First-principles data

We ran r²SCAN ΔSCF on r²SCAN+rVV10 geometries on an O atom (in C2F3O; bonded to C, and to Si of the surface) of reacted CF3COOH (split into OH (on Co and Si) and C2F3O (on Co and Si)) on pristine CoSi2(111) terminated by a complete Si–Co–Si triple layer (adsorption density 0.91 nm⁻²) (remark: its lab check passed, but had no case like this; other products may be lower) and found that its O 1s core-level binding energy relative to EF (calibrated against one experimental peak) is 531.78 eV.

We ran r²SCAN ΔSCF on r²SCAN+rVV10 geometries on a surface O atom (bonded to H and 2 Al; donating an H bond to O; 2.6 Å below the adsorbate-free surface's top heavy atom) beside intact adsorbed SiMeCl3 on amorphous Al2O3 with 7.2 OH groups/nm² (adsorption density 0.90 nm⁻²) (remark: its lab check passed, but had no case like this; one small patch, and a learned potential made the glass; the surface is metastable, as it has a lower form; at best metastable, as a reacted form is lower; a bond of the surface opens) and found that its O 1s XPS binding energy referred to the vacuum level of the surface before adsorption and calibrated to a single measured peak is 537.80 eV, its ΔBE(O 1s) vs. the substrate peak is 1.77 eV, its initial-state part of BE(O 1s) − BE(substrate O 1s) is 1.21 eV and its O 1s core-level shift from the substrate line (final-state part only) is 0.56 eV.

We ran PBEsol ΔSCF on r²SCAN+rVV10 geometries on a surface O atom (bonded to H and Si, and to Al of the adsorbate; donating an H bond to O; 1.5 Å below the adsorbate-free surface's top heavy atom) beside intact adsorbed Al(NMe2)3 on amorphous SiO2 with 4.1 OH per nm² (coverage 0.69 per nm²) (remark: its lab check passed, but had no case like this; one small patch, and a learned potential made the glass; the surface is metastable, as it has a lower form; at best metastable, as a reacted form is lower) and found that its O 1s XPS binding energy referred to the vacuum level of the surface before adsorption and calibrated to a single measured peak is 539.06 eV and its ΔBE(O 1s) vs. the substrate peak is 0.90 eV.

When an O atom (in C5H9O2; bonded to C, and to Hf of the surface; one of 2 alike) of reacted tBuCOOH (split into C5H9O2 (on Hf) and H (on O)) on HfO2(-111) (monoclinic, hydroxylated, 2.3 terminal OH nm⁻² + 2.3 bridging OH nm⁻²) (adsorption density 0.76 nm⁻²) is calculated with HSE06 ΔSCF on r²SCAN+rVV10 geometries (remark: its lab check passed, but had no case like this; other products may be lower), the O 1s XPS binding energy referred to the vacuum level of the surface before adsorption and calibrated to a single measured peak is 537.08 eV and the ΔBE(O 1s) vs. the substrate peak is 1.88 eV.

We ran PBEsol ΔSCF on r²SCAN+rVV10 geometries on a surface O atom (bonded to Si, and to Mo of the adsorbate; level with the adsorbate-free surface's top heavy atom) beside the adsorbed product of the step O-H* + MoO2Cl2 → O-MoO2Cl* + HCl on Si0.5Ge0.5(100) surface with OH bound to the Si atom and H to the Ge atom of each dimer, on alternating sides of the row (adsorption density 0.82 nm⁻²) (remark: its lab check passed, but had no case like this; one random arrangement of the alloy; the product may have lower forms; less sure, as electrons probably drifted into a level that the hole pulls down) and found that its O 1s XPS binding energy referred to the vacuum level of the surface before adsorption and calibrated to a single measured peak is 536.47 eV.

We ran r²SCAN ΔSCF on r²SCAN+rVV10 geometries on an O atom (in C5H6OZr; bonded to H and Zr, and to Zr of the surface) of the adsorbed product of the step (O)2Zr(C5H5)(NMe2)* + H2O → (O)2Zr(C5H5)(OH)* + HNMe2 (earlier: ZrCp(NMe2)3 binds at O-H and loses NMe2 as HNMe2, then the grafted group loses NMe2 as HNMe2 to another O-H) on hydroxylated monoclinic ZrO2(-111), with 4.5 bridging OH per nm² (coverage 0.75 per nm²) (remark: its lab check passed, but had no case like this; the product may have lower forms) and found that its O 1s XPS binding energy referred to the vacuum level of the surface before adsorption and calibrated to a single measured peak is 535.82 eV, its ΔBE(O 1s) vs. the substrate peak is 1.16 eV, its initial-state part of BE(O 1s) − BE(substrate O 1s) is 0.16 eV and its O 1s core-level shift from the substrate line (final-state part only) is 1.00 eV.

When an O atom (bonded to C, and to Ir of the surface) of intact adsorbed Mo(CO)6 on Ir(111) with one fcc-bound O atom per four top-layer Ir atoms (2×2 periodicity) (adsorption density 0.98 nm⁻²) is calculated with RPBE ΔSCF on r²SCAN+rVV10 geometries (remark: its lab check passed, but had no case like this; partly dissociated, with a bond stretched by over 18%; at best metastable, as a reacted form is lower; a bond of the surface opens), the O 1s core-level binding energy relative to EF (calibrated against one experimental peak) is 531.68 eV.

When an O atom (bonded to C, and to Ti of the surface) of intact adsorbed EtCOOH on clean (100) surface of TiN (adsorption density 0.86 nm⁻²) is calculated with PBEsol ΔSCF on r²SCAN+rVV10 geometries (remark: its lab check passed, but had no case like this; at best metastable, as a reacted form is lower), the O 1s core-level binding energy relative to EF (calibrated against one experimental peak) is 532.68 eV.

We ran r²SCAN ΔSCF on an O atom (bonded to 3 Hf at 2.07 to 2.23 Å; 5.0 Å into the amorphous HfO2 from the electrode's outer plane) in a stack of amorphous HfO2 between W(110) electrodes with 6.2 more O per nm² (remark: atoms' shifts narrowly missed their lab check; one small model of the interface; the stack has a lower, rebuilt form; the oxide's binding energies are probably too high) and found that its O 1s core-level binding energy referenced to EF and calibrated against one experimental peak is 531.01 eV.

We ran HSE06 ΔSCF on r²SCAN+rVV10 geometries on a surface O atom (bonded to H and 5 Mg; donating 2 H bonds to O; 0.1 Å above the adsorbate-free surface's top heavy atom) beside reacted acetic acid (split into C2H3O2 (on Mg) and H (on O)) on clean (100) surface of MgO (adsorption density 0.71 nm⁻²) (remark: other products may be lower) and found that its O 1s XPS binding energy referred to the vacuum level of the surface before adsorption and calibrated to a single measured peak is 536.09 eV and its ΔBE(O 1s) vs. the substrate peak is 2.39 eV.

We ran r²SCAN ΔSCF on r²SCAN+rVV10 geometries on an O atom (in C5O5W; bonded to C, and to Mo of the surface) of reacted W(CO)6 (split into C5O5W (on Mo and O) and CO (on Mo)) on Mo(110) slab with a p(2×1) array of O adatoms in threefold-coordinated hollows (½ monolayer) (adsorption density 0.89 nm⁻²) (remark: its lab check passed, but had no case like this; other products may be lower) and found that its O 1s core-level binding energy relative to EF (calibrated against one experimental peak) is 532.33 eV.

When an O atom (bonded to 3 Hf at 2.02 to 2.12 Å; 4.2 Å into the amorphous HfO2 from the electrode's outer plane) in a stack of TiN(001)/a-HfO2/a-SiO2/TiN(001) with 1.7 nm⁻² of excess O is calculated with r²SCAN ΔSCF (remark: atoms' shifts narrowly missed their lab check; one small model of the interface; the oxide's binding energies are probably too high), the O 1s core-level binding energy referenced to EF and calibrated against one experimental peak is 531.57 eV.